According to r2SCAN on HSE06 geometries, the (N<sub>O</sub> + Ag<sub>Zn</sub>) complex in B4 OZn (q = +1, S = 1/2, approximate Cs symmetry) (remark: this charge is never the stable one; the ground state is unsure) has a net spin on all the Ag atoms of 0.00 electrons, a net spin on all the N atoms of 0.83 electrons, a net spin on all the O atoms of 0.26 electrons and a net spin on all the Zn atoms of -0.08 electrons.